Relaxed structures from a DFT study of Cd on Ga's site at the As core of the 90° Shockley partial in GaAs (F-43m)

They can include metastable forms and reference structures, such as a clean host or a free molecule. Learned potentials proposed many of the starting structures, and made any amorphous part.

The defect in the dipole's cell (As288CdGa287, charge +1), relaxed in r2SCAN:
576
Lattice="19.6274 -19.6999 0.0151 21.968 19.6999 -0.0305 0 0 16.0337" pbc="T T T"
As 10.983 -10.241 0.014
As 17.969 -10.244 0.005
Ga 20.287 -9.431 0.003
As 20.319 -6.973 0.005
As 27.203 -6.99 0.004
Ga 22.636 -6.152 0.003
Ga 29.508 -6.192 0.022
Ga 8.598 -6.123 0.012
As 8.506 -3.66 0.014
As 15.822 -3.682 -0.002
As 22.751 -3.694 0
As 29.572 -3.744 0.023
Ga 3.812 -2.87 0.008
Ga 18.183 -2.87 0.003
Ga 25.072 -2.866 -0.004
As 18.518 -0.424 0.002
Ga 1.113 0.424 0.006
As 35.455 2.838 -0.005
As 21.148 2.872 -0.003
As 14.356 3.002 -0.004
Ga 23.487 3.704 -0.003
Ga 16.647 3.755 -0.001
As 30.604 6.132 0.009
As 16.714 6.187 0.008
As 23.591 6.16 -0.002
Ga 19.011 6.993 0
Ga 25.925 6.969 0.003
Ga 32.944 6.97 -0.01
As 12.134 9.415 -0.007
As 19.027 9.438 0.004
As 25.953 9.434 -0.004
Ga 14.43 10.216 0.033
Ga 21.326 10.264 -0.006
Ga 28.276 10.26 0.006
As 21.284 12.72 -0.011
As 28.248 12.728 -0.01
Ga 16.686 13.466 -0.011
Ga 23.587 13.541 -0.015
As 23.476 15.999 -0.026
Ga 18.843 16.801 -0.025
As 3.465 -0.415 0.059
Ga 7.895 0.426 0.066
Ga 30.626 3.649 0.082
As 14.399 12.654 0.079
Ga 31.89 -2.985 0.206
Ga 13.896 0.62 0.247
As 32.439 -0.619 0.677
Ga 11.625 0.619 1.328
As 34.734 -0.629 1.691
Ga 12.175 -6.058 1.945
As 12.233 -3.57 1.86
Ga 24.321 0.42 1.936
As 10.967 2.936 1.903
As 16.982 -16.814 2.002
Ga 19.283 -15.982 2.008
As 19.168 -13.531 2.007
As 26.044 -13.5 1.989
Ga 14.489 -12.711 2.009
Ga 21.47 -12.712 2.006
As 21.433 -10.261 2.006
As 28.308 -10.255 1.994
As 14.478 -10.236 2.005
Ga 30.617 -9.498 2.007
Ga 9.818 -9.392 2.025
Ga 16.808 -9.421 2.012
Ga 23.733 -9.439 2.007
As 30.604 -7.074 2.015
As 16.842 -6.955 2.017
As 23.754 -6.993 2.007
As 9.828 -6.898 2.012
Ga 26.057 -6.193 2.003
Ga 19.177 -6.149 2.012
As 5.023 -3.672 2.021
As 19.299 -3.689 2.018
As 26.131 -3.75 2
Ga 28.421 -2.952 2.008
Ga 35.092 -3.037 2.008
Ga 21.637 -2.859 2.004
Ga 14.67 -2.82 1.982
As 28.737 -0.551 1.954
As 21.959 -0.412 1.984
Ga 17.484 0.429 2.024
Ga 39.272 0.433 1.963
As 4.238 2.877 1.996
As 17.718 2.878 2.005
As 24.65 2.867 1.988
Ga 34.178 3.649 1.995
Ga 20.03 3.703 2.003
Ga 27.036 3.656 1.999
Ga 6.489 3.765 1.96
Ga 13.215 3.825 1.977
As 27.099 6.131 2
As 34.135 6.132 1.986
As 13.271 6.24 2.006
As 20.134 6.156 2.004
Ga 29.446 6.946 2.034
Ga 8.703 7.018 1.951
Ga 15.58 6.987 2.012
Ga 22.446 6.985 2.002
As 15.583 9.421 2.028
As 22.477 9.444 2
As 29.464 9.436 2.009
Ga 17.875 10.243 2.009
Ga 24.793 10.266 1.999
As 17.832 12.69 2.006
As 24.763 12.729 1.992
Ga 20.117 13.526 1.994
Ga 27.079 13.564 1.997
As 20.004 15.981 1.979
Ga 22.285 16.815 1.975
As 21.97 19.274 1.974
Ga 32.881 -6.267 2.124
Ga 7.343 -2.806 2.058
As 15.179 -0.402 2.064
Ga 4.638 0.433 2.054
As 31.801 2.914 2.1
As 7.026 -0.35 2.197
As 32.826 -3.837 2.266
Cd 31.059 0.475 2.599
As 11.757 -0.366 3.666
Ga 35.654 0.412 3.837
Ga 11.169 -2.765 3.917
As 38.062 -0.426 3.902
Ga 27.633 0.37 3.886
Ga 9.858 3.813 3.934
As 9.847 6.239 3.949
As 20.439 -16.822 4.01
Ga 22.725 -15.985 4.013
As 15.678 -13.539 4.008
As 22.615 -13.54 4.011
Ga 17.996 -12.716 4.011
Ga 24.905 -12.717 4.008
As 10.984 -10.251 4.024
As 17.97 -10.257 4.011
As 24.862 -10.276 4.009
Ga 27.158 -9.478 4.002
Ga 13.306 -9.384 4.003
Ga 20.286 -9.44 4.011
As 27.152 -7.05 4.01
As 20.321 -6.983 4.011
As 13.323 -6.894 3.984
Ga 29.461 -6.329 4.019
Ga 22.634 -6.157 4.01
Ga 15.679 -6.111 4.019
Ga 8.671 -6.016 4.023
As 29.428 -3.922 4.008
As 36.234 -3.767 4.029
As 22.746 -3.702 4.008
As 15.771 -3.642 4.03
As 8.692 -3.503 4.026
Ga 3.786 -2.883 4.013
Ga 18.154 -2.851 4.018
Ga 25.062 -2.881 4.002
As 3.453 -0.425 4.012
As 25.32 -0.429 3.985
Ga 1.127 0.427 3.988
Ga 20.861 0.424 4.017
As 28.185 2.805 4.014
As 14.293 2.884 3.965
As 21.158 2.872 4.003
As 35.416 2.865 3.978
As 7.574 2.995 3.986
Ga 16.593 3.695 4.005
Ga 23.499 3.698 3.993
Ga 37.749 3.699 3.97
As 16.687 6.146 4.015
As 23.603 6.161 4
Ga 12.14 7.024 4.008
Ga 18.99 6.965 4.007
Ga 25.938 6.98 3.999
Ga 32.946 6.956 4
As 12.13 9.447 4.013
As 19.016 9.416 4.007
As 25.974 9.453 3.998
Ga 14.441 10.2 4.038
Ga 21.315 10.251 4.003
Ga 28.302 10.297 4.006
As 21.274 12.707 3.997
As 28.305 12.784 3.995
Ga 16.687 13.484 4.019
Ga 23.576 13.53 3.993
As 23.457 15.987 3.981
Ga 18.846 16.824 3.974
As 18.502 -0.406 4.066
Ga 14.059 0.421 4.057
Ga 30.617 3.64 4.097
As 30.598 6.126 4.077
As 14.421 12.626 4.076
Ga 31.63 -3.038 4.306
Ga 8.053 0.611 4.26
As 31.085 -0.689 4.964
Ga 10.32 0.613 5.348
As 28.768 -0.649 5.806
As 34.752 -0.48 5.908
Ga 39.243 0.421 5.91
As 10.946 2.931 5.915
As 16.962 -16.823 6.007
Ga 19.269 -15.993 6.013
As 19.159 -13.539 6.018
As 26.044 -13.5 6.024
Ga 14.506 -12.703 6.012
Ga 21.464 -12.721 6.018
As 21.427 -10.268 6.018
As 28.309 -10.258 6.007
As 14.483 -10.233 6.003
Ga 30.611 -9.482 6.035
Ga 9.817 -9.396 6.028
Ga 16.813 -9.424 6.013
Ga 23.727 -9.446 6.012
As 30.604 -7.057 6.043
As 16.849 -6.963 6.01
As 23.745 -7.001 6.016
As 9.827 -6.903 6.026
Ga 19.182 -6.153 6.014
Ga 26.049 -6.215 6.016
Ga 12.171 -6.059 6.007
As 26.097 -3.775 6.02
As 5.002 -3.699 6.009
As 19.304 -3.696 6.012
As 12.224 -3.567 6.003
Ga 28.391 -3.051 6.004
Ga 21.641 -2.866 6.013
Ga 35.071 -2.942 6.013
Ga 7.313 -2.829 6.011
As 21.96 -0.419 6.02
Ga 4.484 0.436 6.035
Ga 24.284 0.434 6.002
As 4.234 2.887 6.004
As 17.701 2.868 6.012
As 24.63 2.877 6.006
Ga 13.238 3.729 5.975
Ga 20.024 3.691 6.005
Ga 27.002 3.68 5.985
Ga 34.236 3.685 6.027
Ga 6.499 3.766 6.016
As 20.13 6.149 6.009
As 27.085 6.149 6.01
As 13.26 6.171 5.996
As 34.155 6.152 6.003
Ga 8.708 7.009 5.97
Ga 15.561 6.966 6.019
Ga 22.444 6.974 6.003
Ga 29.422 6.983 6.049
As 15.577 9.405 6.039
As 22.474 9.434 6.005
As 29.455 9.459 6.023
Ga 17.873 10.223 6.012
Ga 24.791 10.253 6.002
As 17.841 12.667 6.009
As 24.755 12.715 5.995
Ga 20.118 13.53 5.998
Ga 27.07 13.542 5.993
As 20.006 15.988 5.982
Ga 22.287 16.824 5.983
As 21.977 19.284 5.954
Ga 32.907 -6.308 6.102
Ga 14.635 -2.791 6.057
As 6.779 -0.409 6.094
Ga 17.329 0.428 6.068
As 31.916 2.818 6.144
As 32.874 -3.885 6.189
As 14.93 -0.34 6.195
Ga 32.529 0.428 6.526
As 10.189 -0.395 7.671
Ga 10.824 -2.792 7.918
Ga 27.872 0.4 7.912
Ga 35.925 0.382 7.859
Ga 9.873 3.781 7.932
As 20.436 -16.822 8.017
Ga 22.724 -15.987 8.022
As 15.678 -13.533 8.021
As 22.623 -13.534 8.021
Ga 17.996 -12.709 8.024
Ga 24.904 -12.674 8.017
As 10.979 -10.256 8.034
As 17.966 -10.249 8.022
As 24.879 -10.234 8.018
Ga 13.31 -9.421 8.012
Ga 20.284 -9.433 8.022
Ga 27.184 -9.434 8.011
As 20.318 -6.975 8.024
As 27.203 -6.99 8.02
As 13.35 -6.944 7.991
Ga 22.636 -6.153 8.022
Ga 29.51 -6.2 8.04
Ga 8.597 -6.124 8.03
Ga 15.698 -6.144 8.018
As 36.228 -3.795 8.001
As 8.506 -3.66 8.031
As 15.82 -3.685 8.016
As 22.749 -3.694 8.024
As 29.565 -3.746 8.036
Ga 3.812 -2.87 8.023
Ga 18.18 -2.871 8.022
Ga 25.069 -2.866 8.019
As 18.515 -0.425 8.021
As 25.476 -0.424 7.951
As 38.23 -0.438 7.951
Ga 1.114 0.423 8.016
Ga 20.842 0.426 8.007
As 28.186 2.843 7.983
As 35.448 2.821 8.01
As 7.626 2.892 7.999
As 21.148 2.872 8.013
As 14.356 3.001 8.012
Ga 23.487 3.705 8.008
Ga 37.755 3.708 7.996
Ga 16.648 3.754 8.014
As 30.6 6.103 8.042
As 9.841 6.209 7.968
As 16.714 6.186 8.023
As 23.588 6.161 8.014
Ga 12.142 6.984 7.998
Ga 19.011 6.992 8.015
Ga 25.922 6.967 8.015
Ga 32.938 6.951 8.009
As 12.136 9.411 8.009
As 19.028 9.437 8.019
As 25.952 9.433 8.012
Ga 14.436 10.199 8.049
Ga 21.326 10.264 8.009
Ga 28.274 10.262 8.026
As 21.284 12.72 8.003
As 28.247 12.729 8.009
Ga 16.69 13.464 8.007
Ga 23.587 13.54 8
As 23.477 15.999 7.987
Ga 18.849 16.797 7.99
As 3.466 -0.415 8.073
Ga 7.896 0.426 8.082
Ga 30.592 3.612 8.088
As 14.41 12.632 8.095
Ga 31.882 -3.018 8.237
Ga 13.896 0.62 8.262
As 32.458 -0.632 8.788
Ga 11.624 0.619 9.346
As 34.757 -0.624 9.763
As 12.231 -3.574 9.877
As 10.967 2.936 9.919
As 16.988 -16.816 10.017
Ga 19.288 -15.98 10.023
As 19.17 -13.529 10.024
As 26.045 -13.5 10.006
Ga 14.468 -12.748 10.027
Ga 21.473 -12.708 10.023
As 14.464 -10.263 10.023
As 21.438 -10.255 10.023
As 28.309 -10.256 10.011
Ga 30.619 -9.506 10.023
Ga 9.815 -9.398 10.042
Ga 16.797 -9.436 10.029
Ga 23.74 -9.429 10.024
As 30.608 -7.082 10.03
As 16.836 -6.966 10.035
As 23.768 -6.979 10.024
As 9.826 -6.903 10.03
Ga 19.172 -6.154 10.03
Ga 26.074 -6.173 10.021
Ga 12.172 -6.062 9.962
As 5.022 -3.67 10.037
As 19.296 -3.693 10.037
As 26.163 -3.718 10.02
Ga 35.113 -3.046 10.029
Ga 21.634 -2.86 10.025
Ga 28.471 -2.936 10.036
Ga 14.667 -2.822 9.999
As 28.786 -0.48 9.974
As 21.956 -0.411 10.006
Ga 17.479 0.43 10.041
Ga 24.315 0.424 9.958
Ga 39.287 0.433 9.968
As 4.239 2.877 10.012
As 17.718 2.879 10.022
As 24.64 2.87 10.006
Ga 34.154 3.564 10.017
Ga 20.03 3.704 10.019
Ga 27.02 3.662 10.015
Ga 6.49 3.765 9.977
Ga 13.215 3.824 9.994
As 27.092 6.134 10.017
As 34.101 6.069 10.005
As 13.272 6.238 10.023
As 20.133 6.157 10.02
Ga 8.704 7.016 9.968
Ga 15.582 6.981 10.03
Ga 22.444 6.986 10.018
As 15.587 9.413 10.047
As 22.475 9.445 10.016
As 29.462 9.43 10.027
Ga 17.877 10.239 10.025
Ga 24.791 10.265 10.015
As 17.837 12.686 10.022
As 24.762 12.729 10.008
Ga 20.121 13.523 10.01
Ga 27.077 13.566 10.013
As 20.01 15.977 9.994
Ga 22.289 16.814 9.99
As 21.98 19.273 9.984
Ga 32.894 -6.304 10.137
Ga 7.342 -2.805 10.074
As 15.175 -0.403 10.081
Ga 4.638 0.433 10.069
As 31.706 2.769 10.148
Ga 29.44 6.938 10.053
As 7.027 -0.349 10.213
As 32.857 -3.875 10.264
Ga 31.033 0.39 10.488
As 11.756 -0.366 11.683
Ga 11.167 -2.765 11.933
As 38.107 -0.429 11.917
Ga 27.651 0.395 11.936
Ga 35.726 0.416 11.878
As 20.442 -16.82 12.026
Ga 22.728 -15.984 12.029
As 15.678 -13.54 12.026
As 22.618 -13.537 12.027
Ga 17.998 -12.715 12.026
Ga 24.907 -12.714 12.024
As 10.981 -10.264 12.038
As 17.971 -10.256 12.027
As 24.865 -10.271 12.026
Ga 27.161 -9.474 12.018
Ga 13.302 -9.393 12.019
Ga 20.289 -9.438 12.027
As 20.325 -6.981 12.027
As 27.158 -7.044 12.026
As 13.32 -6.901 11.999
Ga 29.469 -6.333 12.034
Ga 22.64 -6.152 12.026
Ga 15.676 -6.115 12.035
Ga 8.669 -6.015 12.039
As 29.457 -3.921 12.026
As 22.756 -3.697 12.024
As 15.768 -3.645 12.046
As 8.691 -3.503 12.042
Ga 3.787 -2.882 12.03
Ga 18.149 -2.852 12.034
Ga 25.075 -2.876 12.022
As 3.456 -0.425 12.027
As 25.341 -0.423 11.995
Ga 1.133 0.428 12.002
Ga 20.852 0.426 12.033
As 28.157 2.822 12.044
As 14.293 2.884 11.982
As 21.156 2.873 12.021
As 35.426 2.857 12.001
As 7.574 2.995 12.003
Ga 16.593 3.695 12.023
Ga 23.497 3.703 12.015
Ga 37.757 3.702 11.984
Ga 9.858 3.812 11.951
As 16.687 6.145 12.035
As 9.847 6.237 11.966
As 23.6 6.164 12.018
Ga 32.941 6.939 12.019
Ga 12.141 7.021 12.025
Ga 18.99 6.965 12.024
Ga 25.934 6.979 12.02
As 12.132 9.444 12.03
As 19.016 9.415 12.025
As 25.972 9.453 12.016
Ga 21.315 10.25 12.022
Ga 28.3 10.3 12.019
As 21.275 12.706 12.015
As 28.303 12.786 12.009
Ga 16.695 13.479 12.036
Ga 23.577 13.529 12.01
As 23.458 15.986 11.998
Ga 18.858 16.817 11.992
As 36.246 -3.774 12.05
As 18.496 -0.407 12.082
Ga 14.058 0.422 12.075
As 30.597 6.097 12.084
Ga 14.445 10.192 12.057
As 14.429 12.616 12.096
Ga 30.583 3.606 12.152
Ga 31.668 -3.048 12.267
Ga 8.052 0.611 12.277
As 31.153 -0.643 12.793
Ga 10.319 0.613 13.366
As 28.85 -0.623 13.801
As 34.806 -0.478 13.91
Ga 39.266 0.425 13.932
As 10.946 2.93 13.932
As 16.968 -16.82 14.023
Ga 19.274 -15.99 14.028
As 19.163 -13.536 14.033
As 26.044 -13.499 14.041
Ga 14.508 -12.702 14.031
Ga 21.467 -12.717 14.034
As 21.432 -10.263 14.034
As 28.31 -10.257 14.023
As 14.484 -10.232 14.02
Ga 9.817 -9.395 14.04
Ga 16.814 -9.423 14.029
Ga 23.732 -9.44 14.028
As 16.85 -6.962 14.025
As 23.755 -6.992 14.032
As 9.826 -6.902 14.04
Ga 19.183 -6.151 14.029
Ga 26.061 -6.201 14.033
Ga 12.171 -6.059 14.022
As 26.127 -3.757 14.034
As 5.001 -3.698 14.027
As 19.304 -3.695 14.026
As 12.223 -3.566 14.019
Ga 28.431 -3.029 14.019
Ga 21.642 -2.865 14.027
Ga 35.077 -2.942 14.03
Ga 7.312 -2.828 14.028
As 21.959 -0.417 14.029
Ga 24.284 0.436 14.012
As 4.234 2.887 14.021
As 17.701 2.868 14.031
As 24.627 2.879 14.026
Ga 13.238 3.73 13.992
Ga 20.024 3.692 14.024
Ga 26.998 3.683 14.034
Ga 34.238 3.686 14.045
Ga 6.498 3.766 14.033
As 20.129 6.15 14.028
As 13.26 6.172 14.014
As 27.085 6.151 14.031
As 34.158 6.153 14.021
Ga 8.708 7.01 13.986
Ga 15.561 6.968 14.04
Ga 22.444 6.975 14.023
As 22.474 9.435 14.024
As 29.455 9.46 14.029
Ga 17.874 10.222 14.031
Ga 24.79 10.253 14.02
As 17.842 12.665 14.029
As 24.755 12.716 14.013
Ga 20.119 13.529 14.018
Ga 27.069 13.543 14.01
As 20.008 15.987 14.004
Ga 22.29 16.823 14.002
As 21.991 19.284 13.971
Ga 30.612 -9.481 14.051
As 30.606 -7.056 14.06
Ga 32.904 -6.295 14.107
Ga 14.634 -2.791 14.073
As 6.777 -0.409 14.112
Ga 4.482 0.436 14.054
Ga 17.327 0.428 14.086
Ga 29.423 6.984 14.055
As 15.576 9.407 14.062
As 32.87 -3.87 14.189
As 14.928 -0.339 14.212
As 31.919 2.813 14.158
Ga 32.579 0.418 14.468
As 10.188 -0.395 15.689
Ga 10.825 -2.792 15.934
As 25.475 -0.425 15.947
Ga 35.945 0.398 15.876
Ga 9.873 3.782 15.949
As 20.434 -16.821 16.036
Ga 22.722 -15.987 16.04
As 15.685 -13.524 16.038
As 22.623 -13.534 16.038
Ga 18.001 -12.705 16.039
Ga 24.904 -12.674 16.033
As 24.879 -10.234 16.034
Ga 13.315 -9.411 16.027
Ga 27.183 -9.433 16.026
As 13.352 -6.936 16.006
Ga 15.701 -6.14 16.033
As 36.222 -3.795 16.021
As 38.243 -0.433 15.965
Ga 20.846 0.426 16.02
Ga 27.879 0.392 15.961
As 28.215 2.839 16.01
As 7.626 2.892 16.016
Ga 37.758 3.716 16.009
As 9.841 6.211 15.984
Ga 12.141 6.987 16.016
